Calculations on Ni on the Al site at the Σ5 (310)[001] symmetric tilt grain boundary of L1_2 Al₃Sc (0.95 solute atoms per nm²) with r²SCAN yield a shortest Ni-Al distance of 2.42 Å and an expansion normal to the boundary, relative to the clean one of -0.07 Å.